aqueous cleavage of the Si-H bond of Si(AsH2)(SiH3)(OH)-H (a cluster model of silicon with arsenic) by HF, plus 3 explicit H2O, etchant conc. 1 M, proceeding associatively by PBE0-D3(BJ)/SMD//B3LYP-D4 (remark: this method missed its lab check; the change with temperature is unreliable) -> log10 of the Eyring rate constant per bond (s⁻¹) at 80 °C and 1 M etchant 2.8
aqueous Si–O bond cleavage in the low-k SiCOH model cluster Si(OSiH3)2(CH3)–OSiH3 by H2O with the assistance of ethylenediamine, plus 3 explicit H2O, etchant conc. 1 M, proceeding associatively by LC-ωPBE-D3(BJ)/SMD//B3LYP-D4 (remark: this method missed its lab check; the change with temperature is unreliable) -> log10 of the Eyring rate constant per bond (s⁻¹) at 80 °C and 1 M etchant 1.8